{"compound": "amorphous InGaZnO4 cooled from the melt at 270 K/ps", "system": "O atom (bonded to 2 In and 2 Zn; 3.74 Å from the defect) at interstitial H (charge -1; as a hydroxyl; nearest metals Ga at 2.5 Å, Zn at 2.6 Å, Zn at 2.7 Å, In at 2.7 Å and Zn at 2.8 Å)", "method": "r²SCAN", "remark": "such values missed their lab check; a learned potential made the glass; it may ionize in a larger cell; metals trap two of the electrons, and in HSE06 such forms are almost never as stable as charge +1; includes a lasting rearrangement of the glass", "¹⁷O quadrupole coupling C_Q (eQV_zz/h) [MHz]": 2.77, "EFG asymmetry parameter η": 0.57}
{"compound": "amorphous In-Zn-O with In:Zn = 1:3", "system": "O atom (bonded to 1 In and 3 Zn; 2.77 Å from the defect) at interstitial H (charge +1; as a hydroxyl; nearest metals Zn at 2.5 Å, Zn at 2.5 Å, Zn at 2.6 Å, Zn at 2.6 Å and Zn at 2.6 Å)", "method": "LAK on r2SCAN geometries", "remark": "such values missed their lab check; a learned potential made the glass; includes a lasting rearrangement of the glass; the sign means little, as η is near 1", "¹⁷O quadrupole coupling C_Q (eQV_zz/h) [MHz]": -1.74}
{"compound": "amorphous In-Ga-O with In:Ga = 3:1", "system": "O atom (bonded to 2 In and 1 Ga; 2.89 Å from the defect) (the lower in coupling of 2 such) at an O vacancy holding one H (charge -1; as H on metal; the missing O was bonded to 1 In and 2 Ga; nearest metals Ga at 1.8 Å, In at 2.0 Å, Ga at 2.7 Å, Ga at 3.0 Å and Ga at 3.5 Å)", "method": "HSE06 on r2SCAN geometries", "remark": "such values missed their lab check; a learned potential made the glass; it may ionize in a larger cell; metals trap two of the electrons, and in HSE06 such forms are almost never as stable as charge +1", "¹⁷O quadrupole coupling C_Q (eQV_zz/h) [MHz]": -5.30}
{"compound": "amorphous In-Zn-O with In:Zn = 1:2", "system": "O atom (bonded to 4 Zn at 1.95 to 2.11 Å), quenched, defect-free, sample ID 1", "method": "HSE06 on r2SCAN geometries", "remark": "such values missed their lab check; a learned potential made the glass", "¹⁷O quadrupole coupling C_Q (eQV_zz/h) [MHz]": 3.25}
{"compound": "amorphous indium gallium zinc oxide with an atomic ratio of In:Ga:Zn = 1:3:6", "system": "O atom (bonded to 1 Ga and 2 Zn; 3.16 Å from the defect) at an O vacancy (charge +2; the missing O was bonded to 1 In and 2 Zn; nearest metals In at 2.3 Å, Zn at 2.6 Å, Zn at 2.9 Å, Zn at 2.9 Å and Zn at 3.1 Å)", "method": "HSE06 on r2SCAN geometries", "remark": "such values missed their lab check; a learned potential made the glass", "¹⁷O quadrupole coupling C_Q (eQV_zz/h) [MHz]": 6.32}
{"compound": "amorphous Ga-Zn-O with Ga:Zn = 2:1", "system": "O atom (bonded to 3 Ga; 3.49 Å from the defect) at an O vacancy (charge +2; the missing O was bonded to 2 Ga and 1 Zn; nearest metals Zn at 2.6 Å, Ga at 2.9 Å, Ga at 3.0 Å, Ga at 3.1 Å and Ga at 3.2 Å)", "method": "r²SCAN", "remark": "such values missed their lab check; a learned potential made the glass", "¹⁷O quadrupole coupling C_Q (eQV_zz/h) [MHz]": 4.42, "EFG asymmetry parameter η": 0.70}
{"compound": "amorphous In-Zn-O with In:Zn = 1:5", "system": "O atom (bonded to 1 In and 3 Zn; 3.22 Å from the defect) at an O vacancy holding one H (charge -1; as H on metal; the missing O was bonded to 3 In; nearest metals In at 2.1 Å, In at 2.1 Å, In at 2.3 Å, In at 3.5 Å and Zn at 3.5 Å)", "method": "LAK on r2SCAN geometries", "remark": "such values missed their lab check; a learned potential made the glass; it may ionize in a larger cell; metals trap two of the electrons, and in HSE06 such forms are almost never as stable as charge +1", "¹⁷O quadrupole coupling C_Q (eQV_zz/h) [MHz]": 2.63}
{"compound": "amorphous indium gallium zinc oxide with an atomic ratio of In:Ga:Zn = 3:1:2", "system": "O atom (bonded to 1 Ga and 2 Zn; to 1 In, 1 Ga and 2 Zn without the defect; 1.51 Å from the defect) at interstitial H (charge -1; as a hydroxyl; nearest metals Zn at 2.5 Å, Ga at 2.6 Å, Zn at 2.6 Å, Zn at 2.6 Å and In at 2.7 Å)", "method": "r²SCAN", "remark": "such values missed their lab check; a learned potential made the glass; it may ionize in a larger cell; metals trap two of the electrons, and in HSE06 such forms are almost never as stable as charge +1; includes a lasting rearrangement of the glass; the sign means little, as η is near 1", "¹⁷O quadrupole coupling C_Q (eQV_zz/h) [MHz]": 3.10, "EFG asymmetry parameter η": 0.99}